InAl3Ga4As6Sb2 [Cm] | DFT (r2SCAN) | average distance from Al to its 4 nearest neighbors 2.522 angstrom | average distance from In to its 4 nearest neighbors 2.632 angstrom
Ga2CuSc2 [P4/mbm], neutral vacant Cu site (VCu), 30-atom supercell, referenced to the pure elements | r2SCAN+SOC (remark: doubtful: it includes the strain energy of another functional's geometry) | energy of formation 1.6 eV
In2Ni2Mg3 [R-3m], (10-11) slab, 11.5 Å thick | PET-OMat-S (machine-learned potential) (remark: doubtful: the cells may differ in a second way, such as a distortion that only some of them made, so their differences needn't come from the stated change) | surface energy 0.8 J/m^2
Al6Au3Sr2 [P31m], Ca dopant on a Sr site (CaSr), on 1 of 6 sublattice sites | DFT (PBEsol) | substitutional energy -0.1 eV
CoNbP [P-62m], (10-10) slab, 15.6 Å thick | DFT (PBEsol) | vacuum work function 3.9 eV
Ni2Ca2Ge, (100) surface slab, about 9 Å thick, orientation given in the ordered crystal's axes, with strontium in place of the outermost calcium | hybrid DFT (HSE06) (remark: doubtful) | density of states within about 0.2 eV of the Fermi energy 0.473 states/eV per atom
Mg2ZnO3 [Cmc21] | DFT (r2SCAN) | average volume per atom 12 Å^3/atom
ZnMg11Ba [C2/m], neutral vacant Ba site (VBa), 52-atom supercell, referenced to the pure elements | MACE-MPA-0 (machine-learned potential) | energy of formation 2.4 eV
GaTi3 [Pm-3m], (111) slab, 6.9 Å thick | HISS | calculated E_gap 0.0 eV
Cd4Mg2SSe5 [P1] | DFT (PBEsol) | polycrystalline longitudinal elastic wave velocity vl 3.891 km/s | speed of sound (shear waves, polycrystal) 1.779 km/s | ΘD (elastic) 199.2 K
AlAgO2 [I-42d], (110) slab, 5.2 Å thick | BLYP | calculated Eg (direct) 1.589 eV
MoNbS2Se2 [Imm2] | DFT (LDA) | density of states within about 0.4 eV of the Fermi energy 0.382 states/eV per atom
Ni3Fe3Cu2 [Cmmm] | WC | density of states within about 0.4 eV of the Fermi energy 0.825 states/eV per atom | DOS spin polarization near EF -56.21 % | largest local magnetic moment (spin contribution) 2.751 μ_B
Au6LaSi2 [P4/mmm], Ge dopant on a Si site (GeSi), on 1 of 8 sublattice sites | DFT (r2SCAN) | substitutional energy 0.2 eV
GaMg3 [Pmmn], Al dopant on a Ga site (AlGa), on 1 of 8 sublattice sites | DFT (PBEsol) (remark: doubtful) | density of states within about 0.4 eV of the Fermi energy 0.413 states/eV per atom
CaNi4O8 [R-3m], F substituting for O (site 1 of 2), 1 in 16 | r2SCAN+rVV10 (remark: doubtful: it includes the strain energy of another functional's geometry) | substitutional energy -1.4 eV
Ca2PtAs2, (001) film, about 10 Å thick (on the ordered crystal's own axes), with Sb for the outermost As | hybrid DFT (HSE06) | calculated E_gap 0.0 eV
TiSc4N5 [I4/mmm], (110) slab, 8.8 Å thick | optB88-vdW (remark: doubtful: it includes the strain energy of another functional's geometry) | surface energy 1.5 J/m^2
AuNi4S8 [F-43m], neutral vacant S site (VS) (3-fold site), 26 atoms/cell | r2SCAN+rVV10 | density of states within about 0.4 eV of the Fermi energy 0.484 states/eV per atom
AuYO [P4/nmm], Zr dopant on an Y site (ZrY), on 1 of 8 sublattice sites | hybrid DFT (HSE06) | calculated HOMO-LUMO gap 0.000 eV
La3AuGa3Ge2 [P-62m], (10-10) surface, 18.9 Å film | DFT (r2SCAN) | avg. NN distance rNN 2.810 angstrom | slab thickness between the outermost nuclei 18.09 angstrom | shortest interatomic distance d_min 2.577 angstrom
Al3Ga2As5 [C2], neutral vacant Al site (VAl) (site 2 of 2), 40-atom supercell, referenced to the pure elements | DFT (LDA) (remark: doubtful: it includes the strain energy of another functional's geometry) | energy of formation 4.4 eV
Ti3Mo3Al2 [R32], (10-10) surface, 10.2 Å film | EAM (force field) | surface energy 1.4 J/m^2
Ni2Co [I41/amd] | DFT (PBEsol) | density of states within about 0.4 eV of the Fermi energy 1.230 states/eV per atom | DOS spin polarization near EF -70.29 % | modulus of rigidity (Hill average) 117.6 GPa | Young's modulus (Voigt–Reuss–Hill average) 302.2 GPa | elastic tensor component C11 329.5 GPa | elastic tensor component C12 178.1 GPa